Simulation summary

a 4-atom Bi cluster on graphene, lowest form found, unreacted with the surface
functional: PBEsol
remark: the same calculation in r2SCAN+rVV10 missed its lab check
energy gain per atom on clustering of isolated adatoms (positive if clustering is favorable): 2.39 eV
dissociation energy for loss of one atom as an isolated adatom: 4.01 eV
cohesive energy per atom of the adsorbed cluster, including its bonding to the surface, vs. free atoms (positive = bound): 2.43 eV
fragmentation energy into adsorbed clusters of 2 and 2 atoms: 3.39 eV

Ru_2 cluster on α-Al₂O₃(0001) hydroxylated with 15.3 bridging OH per nm², lowest form found, unreacted with the surface
functional: rev-vdW-DF2
remark: the same calculation in r2SCAN+rVV10 missed its lab check; rests on an intact structure that is metastable against reacting with the surface
energy gain per atom on clustering of isolated adatoms (positive if clustering is favorable): 1.90 eV
dissociation energy for loss of one atom as an isolated adatom: 3.80 eV

Ru_3 on TiN(111) with the next N plane completely substituted by O, lowest form found, unreacted with the surface
functional: PBEsol
remark: the same calculation in r2SCAN+rVV10 missed its lab check; its magnetic state differs between methods; an idealized termination
energy gain per atom on clustering of isolated adatoms (positive if clustering is favorable): 0.17 eV
energy per atom relative to the bulk metal: 3.88 eV
cohesive energy per atom of the adsorbed cluster, including its bonding to the surface, vs. free atoms (positive = bound): 3.88 eV

supported W_4 cluster on a single layer of WSe₂, lowest form found, unreacted with the surface
functional: r²SCAN+rVV10
remark: this method missed its lab check; rests on an intact structure that is metastable against reacting with the surface
energy gain per atom on clustering of isolated adatoms (positive if clustering is favorable): 2.98 eV
dissociation energy for loss of one atom as an isolated adatom: 4.85 eV
fragmentation energy into adsorbed clusters of 2 and 2 atoms: 5.87 eV

tin cluster containing 2 atoms, supported on ruthenium(0001), lowest form found, unreacted with the surface
functional: PBEsol
remark: the same calculation in r2SCAN+rVV10 missed its lab check
energy gain per atom on clustering of isolated adatoms (positive if clustering is favorable): 0.09 eV
dissociation energy for loss of one atom as an isolated adatom: 0.18 eV

Cu_2 cluster on the clean ZrN(100) surface, lowest form found, unreacted with the surface
functional: PBEsol
remark: the same calculation in r2SCAN+rVV10 missed its lab check
energy gain per atom on clustering of isolated adatoms (positive if clustering is favorable): 0.46 eV
dissociation energy for loss of one atom as an isolated adatom: 0.93 eV
energy per atom relative to the bulk metal: 1.26 eV
cohesive energy per atom of the adsorbed cluster, including its bonding to the surface, vs. free atoms (positive = bound): 2.82 eV

Zn_5 cluster on the clean m-HfO₂(1̄11) surface, lowest form found, unreacted with the surface
functional: rev-vdW-DF2
remark: the same calculation in r2SCAN+rVV10 missed its lab check
energy gain per atom on clustering of isolated adatoms (positive if clustering is favorable): 0.18 eV
dissociation energy for loss of one atom as an isolated adatom: 0.36 eV
energy per atom relative to the bulk metal: 0.67 eV
cohesive energy per atom of the adsorbed cluster, including its bonding to the surface, vs. free atoms (positive = bound): 0.44 eV
fragmentation energy into adsorbed clusters of 3 and 2 atoms: 0.53 eV

a 3-atom Ru cluster on bare AlN(10-10), lowest form found, unreacted with the surface
functional: rev-vdW-DF2
remark: the same calculation in r2SCAN+rVV10 missed its lab check; the flat form isn't level
energy gain per atom on clustering of isolated adatoms (positive if clustering is favorable): 0.91 eV
dissociation energy for loss of one atom as an isolated adatom: 0.87 eV
energy per atom relative to the bulk metal: 2.68 eV
cohesive energy per atom of the adsorbed cluster, including its bonding to the surface, vs. free atoms (positive = bound): 4.48 eV

supported Sb_5 cluster on a single layer of WS₂, lowest form found, unreacted with the surface
functional: r²SCAN+rVV10
remark: this method missed its lab check
energy gain per atom on clustering of isolated adatoms (positive if clustering is favorable): 2.03 eV
dissociation energy for loss of one atom as an isolated adatom: 1.45 eV
cohesive energy per atom of the adsorbed cluster, including its bonding to the surface, vs. free atoms (positive = bound): 2.26 eV
fragmentation energy into adsorbed clusters of 3 and 2 atoms: 2.39 eV

copper cluster containing 4 atoms, supported on rhodium(111), lowest form found, unreacted with the surface
functional: r²SCAN+rVV10
remark: this method missed its lab check; the slab's magnetism may be an artefact
energy gain per atom on clustering of isolated adatoms (positive if clustering is favorable): 0.34 eV
dissociation energy for loss of one atom as an isolated adatom: 0.50 eV
energy per atom relative to the bulk metal: 0.35 eV
cohesive energy per atom of the adsorbed cluster, including its bonding to the surface, vs. free atoms (positive = bound): 3.79 eV
fragmentation energy into adsorbed clusters of 2 and 2 atoms: 0.81 eV

molybdenum cluster containing 4 atoms, supported on iridium(111), lowest form found, unreacted with the surface
functional: RPBE
remark: the same calculation in r2SCAN+rVV10 missed its lab check; rests on an intact structure that is metastable against reacting with the surface
energy gain per atom on clustering of isolated adatoms (positive if clustering is favorable): 0.24 eV
dissociation energy for loss of one atom as an isolated adatom: 0.10 eV
energy per atom relative to the bulk metal: 0.82 eV
cohesive energy per atom of the adsorbed cluster, including its bonding to the surface, vs. free atoms (positive = bound): 4.83 eV
fragmentation energy into adsorbed clusters of 2 and 2 atoms: 1.24 eV

6-atom Mo cluster on bare Si0.5Ge0.5(100), with buckled dimers (p(2×2)), lowest form found, unreacted with the surface
functional: r²SCAN+rVV10
remark: this method missed its lab check; may include a change of the surface itself; an atom lies within the surface; a larger cell may hold a lower, longer shape; rests on an intact structure that is metastable against reacting with the surface
energy gain per atom on clustering of isolated adatoms (positive if clustering is favorable): 0.67 eV
dissociation energy for loss of one atom as an isolated adatom: 0.87 eV
energy per atom relative to the bulk metal: 1.47 eV
cohesive energy per atom of the adsorbed cluster, including its bonding to the surface, vs. free atoms (positive = bound): 4.52 eV
fragmentation energy into adsorbed clusters of 3 and 3 atoms: 0.74 eV

2-atom Sb cluster on clean beta-phase Mo₂N(001), lowest form found, unreacted with the surface
functional: r²SCAN+rVV10
remark: this method missed its lab check; the slab's magnetism may be an artefact
energy gain per atom on clustering of isolated adatoms (positive if clustering is favorable): -0.88 eV
dissociation energy for loss of one atom as an isolated adatom: -1.77 eV
cohesive energy per atom of the adsorbed cluster, including its bonding to the surface, vs. free atoms (positive = bound): 3.84 eV

a 6-atom Al cluster on 4H-SiC(0001), with one H on each top Si atom, lowest form found, unreacted with the surface
functional: HSE06+D3(BJ)//r²SCAN+rVV10
remark: the same calculation in r2SCAN+rVV10 missed its lab check; a larger cell may hold a lower, longer shape
energy gain per atom on clustering of isolated adatoms (positive if clustering is favorable): 1.59 eV
cohesive energy per atom of the adsorbed cluster, including its bonding to the surface, vs. free atoms (positive = bound): 2.13 eV
fragmentation energy into adsorbed clusters of 4 and 2 atoms: 2.90 eV

a 3-atom Pd cluster on monolayer MoS2, lowest form found, unreacted with the surface
functional: PBEsol
remark: the same calculation in r2SCAN+rVV10 missed its lab check
energy gain per atom on clustering of isolated adatoms (positive if clustering is favorable): 0.16 eV
dissociation energy for loss of one atom as an isolated adatom: 0.36 eV
energy per atom relative to the bulk metal: 1.50 eV
cohesive energy per atom of the adsorbed cluster, including its bonding to the surface, vs. free atoms (positive = bound): 2.95 eV

nickel cluster containing 4 atoms, supported on silver(111), lowest form found, unreacted with the surface
functional: r²SCAN+rVV10
remark: this method missed its lab check
energy gain per atom on clustering of isolated adatoms (positive if clustering is favorable): 0.71 eV
dissociation energy for loss of one atom as an isolated adatom: 1.00 eV
energy per atom relative to the bulk metal: 1.53 eV
cohesive energy per atom of the adsorbed cluster, including its bonding to the surface, vs. free atoms (positive = bound): 3.32 eV
fragmentation energy into adsorbed clusters of 2 and 2 atoms: 1.75 eV

Co_3 cluster on α-cristobalite SiO₂(101) functionalized with F at 4.9 per nm², lowest form found, unreacted with the surface
functional: r²SCAN+rVV10
remark: this method missed its lab check; rests on an intact structure that is metastable against reacting with the surface; the flat form isn't level
energy gain per atom on clustering of isolated adatoms (positive if clustering is favorable): 1.55 eV
dissociation energy for loss of one atom as an isolated adatom: 2.32 eV
cohesive energy per atom of the adsorbed cluster, including its bonding to the surface, vs. free atoms (positive = bound): 1.82 eV

palladium cluster containing 6 atoms, supported on tantalum(110), lowest form found, unreacted with the surface
functional: r²SCAN+rVV10
remark: this method missed its lab check
energy gain per atom on clustering of isolated adatoms (positive if clustering is favorable): 0.00 eV
dissociation energy for loss of one atom as an isolated adatom: -0.26 eV
cohesive energy per atom of the adsorbed cluster, including its bonding to the surface, vs. free atoms (positive = bound): 5.46 eV
fragmentation energy into adsorbed clusters of 4 and 2 atoms: -0.19 eV
fragmentation energy into adsorbed clusters of 3 and 3 atoms: -0.17 eV

6-atom In cluster on H-passivated Si(111) with one H per surface Si atom, lowest form found, unreacted with the surface
functional: rev-vdW-DF2
remark: the same calculation in r2SCAN+rVV10 missed its lab check; a larger cell may hold a lower, longer shape
energy gain per atom on clustering of isolated adatoms (positive if clustering is favorable): 0.86 eV
cohesive energy per atom of the adsorbed cluster, including its bonding to the surface, vs. free atoms (positive = bound): 1.65 eV

Cu_6 cluster on the clean m-ZrO₂(1̄11) surface, lowest form found, unreacted with the surface
functional: HSE06+D3(BJ)//r²SCAN+rVV10
remark: the same calculation in r2SCAN+rVV10 missed its lab check
energy gain per atom on clustering of isolated adatoms (positive if clustering is favorable): 1.19 eV
cohesive energy per atom of the adsorbed cluster, including its bonding to the surface, vs. free atoms (positive = bound): 2.46 eV
fragmentation energy into adsorbed clusters of 4 and 2 atoms: 1.41 eV

rhodium cluster containing 2 atoms, supported on copper(111), lowest form found, unreacted with the surface
functional: RPBE
remark: the same calculation in r2SCAN+rVV10 missed its lab check
energy gain per atom on clustering of isolated adatoms (positive if clustering is favorable): 0.45 eV
dissociation energy for loss of one atom as an isolated adatom: 0.91 eV
energy per atom relative to the bulk metal: 1.55 eV
cohesive energy per atom of the adsorbed cluster, including its bonding to the surface, vs. free atoms (positive = bound): 3.43 eV

a 5-atom Sn cluster on W(110), lowest form found, unreacted with the surface
functional: RPBE
remark: the same calculation in r2SCAN+rVV10 missed its lab check
energy gain per atom on clustering of isolated adatoms (positive if clustering is favorable): 0.10 eV
dissociation energy for loss of one atom as an isolated adatom: 0.00 eV
cohesive energy per atom of the adsorbed cluster, including its bonding to the surface, vs. free atoms (positive = bound): 3.99 eV
fragmentation energy into adsorbed clusters of 3 and 2 atoms: -0.04 eV

Sb_3 on clean distorted-cubic TaN(100), lowest form found, unreacted with the surface
functional: r²SCAN+rVV10
remark: this method missed its lab check; the slab's magnetism may be an artefact; a soft, vacancy-free slab, unlike the real crystal
energy gain per atom on clustering of isolated adatoms (positive if clustering is favorable): 0.42 eV
dissociation energy for loss of one atom as an isolated adatom: 0.43 eV
cohesive energy per atom of the adsorbed cluster, including its bonding to the surface, vs. free atoms (positive = bound): 3.38 eV

Ti_4 cluster on the clean TaC(100) surface, lowest form found, unreacted with the surface
functional: RPBE
remark: the same calculation in r2SCAN+rVV10 missed its lab check; its magnetic state differs between methods
energy gain per atom on clustering of isolated adatoms (positive if clustering is favorable): 0.92 eV
dissociation energy for loss of one atom as an isolated adatom: 1.79 eV
energy per atom relative to the bulk metal: 0.54 eV
cohesive energy per atom of the adsorbed cluster, including its bonding to the surface, vs. free atoms (positive = bound): 4.27 eV
fragmentation energy into adsorbed clusters of 2 and 2 atoms: 1.68 eV

Mn_3 supported on single-layer h-BN, lowest form found, unreacted with the surface
functional: rev-vdW-DF2
remark: the same calculation in r2SCAN+rVV10 missed its lab check
energy gain per atom on clustering of isolated adatoms (positive if clustering is favorable): 0.68 eV
dissociation energy for loss of one atom as an isolated adatom: 1.29 eV
cohesive energy per atom of the adsorbed cluster, including its bonding to the surface, vs. free atoms (positive = bound): 0.84 eV

a 3-atom Ru cluster on bare β-Si3N4(0001), lowest form found, unreacted with the surface
functional: rev-vdW-DF2
remark: the same calculation in r2SCAN+rVV10 missed its lab check; the surface is metastable, as it has a lower form
energy gain per atom on clustering of isolated adatoms (positive if clustering is favorable): 0.49 eV
dissociation energy for loss of one atom as an isolated adatom: 0.88 eV
energy per atom relative to the bulk metal: 1.10 eV
cohesive energy per atom of the adsorbed cluster, including its bonding to the surface, vs. free atoms (positive = bound): 6.06 eV

antimony cluster containing 3 atoms, supported on molybdenum(110), lowest form found, unreacted with the surface
functional: r²SCAN+rVV10
remark: this method missed its lab check
energy gain per atom on clustering of isolated adatoms (positive if clustering is favorable): -0.16 eV
dissociation energy for loss of one atom as an isolated adatom: -0.24 eV
cohesive energy per atom of the adsorbed cluster, including its bonding to the surface, vs. free atoms (positive = bound): 4.71 eV

Ag_6 cluster on the clean MgO(100) surface, lowest form found, unreacted with the surface
functional: rev-vdW-DF2
remark: the same calculation in r2SCAN+rVV10 missed its lab check
energy gain per atom on clustering of isolated adatoms (positive if clustering is favorable): 1.16 eV
dissociation energy for loss of one atom as an isolated adatom: 1.91 eV
energy per atom relative to the bulk metal: 1.04 eV
cohesive energy per atom of the adsorbed cluster, including its bonding to the surface, vs. free atoms (positive = bound): 1.73 eV
fragmentation energy into adsorbed clusters of 4 and 2 atoms: 1.56 eV
fragmentation energy into adsorbed clusters of 3 and 3 atoms: 2.45 eV

a 4-atom Ta cluster on bare TiC(100), lowest form found, unreacted with the surface
functional: RPBE
remark: the same calculation in r2SCAN+rVV10 missed its lab check
energy gain per atom on clustering of isolated adatoms (positive if clustering is favorable): 0.96 eV
energy per atom relative to the bulk metal: 1.50 eV
cohesive energy per atom of the adsorbed cluster, including its bonding to the surface, vs. free atoms (positive = bound): 5.98 eV
fragmentation energy into adsorbed clusters of 2 and 2 atoms: 2.59 eV

Mo_2/α-MoO₃(010) (clean surface), lowest form found, unreacted with the surface
functional: HSE06+D3(BJ)//r²SCAN+rVV10
remark: the same calculation in r2SCAN+rVV10 missed its lab check; an atom lies within the surface; the program warned about an electronic state
energy gain per atom on clustering of isolated adatoms (positive if clustering is favorable): 0.19 eV
dissociation energy for loss of one atom as an isolated adatom: 0.38 eV
cohesive energy per atom of the adsorbed cluster, including its bonding to the surface, vs. free atoms (positive = bound): 4.85 eV

a 2-atom Ag cluster on bare wurtzite ZnO(10-10), lowest form found, unreacted with the surface
functional: rev-vdW-DF2
remark: the same calculation in r2SCAN+rVV10 missed its lab check
energy gain per atom on clustering of isolated adatoms (positive if clustering is favorable): 0.72 eV
dissociation energy for loss of one atom as an isolated adatom: 1.44 eV
energy per atom relative to the bulk metal: 0.90 eV
cohesive energy per atom of the adsorbed cluster, including its bonding to the surface, vs. free atoms (positive = bound): 1.87 eV

Cu_3 cluster supported on bare rutile TiO₂(110), lowest form found, unreacted with the surface
functional: PBEsol
remark: the same calculation in r2SCAN+rVV10 missed its lab check; depends on the slab's thickness
energy gain per atom on clustering of isolated adatoms (positive if clustering is favorable): 0.43 eV
dissociation energy for loss of one atom as an isolated adatom: 0.68 eV
energy per atom relative to the bulk metal: 1.50 eV
cohesive energy per atom of the adsorbed cluster, including its bonding to the surface, vs. free atoms (positive = bound): 2.57 eV